Simulation summary

DFT-r2SCAN gives Ca3GaP3 (Pnma, no. 62) a hole effective mass along b of 0.25 m0, a hole effective mass along the c axis of 1.2 m0 and a m*h,a of 1.4 m0.
r2SCAN+rVV10 predicts that C8H3ClO3 (P-1, no. 2) has a valence-band hole effective mass at an angle of 2° to a of 1.7 m0 and a hole effective mass mh* at 8° from [010] of 25 m0.
r2SCAN+rVV10 predicts that C12H16F6O6 (P21212) has a hole effective mass along the c axis of 17 m0, a hole effective mass along b of 32 m0 and a m*h,a of 45 m0.
DFT-r2SCAN predicts that NaAg2RhF6 (R-3, no. 148) has an in-plane (ab) hole effective mass of 8.6 m0 and a hole effective mass along the c axis of 21 m0.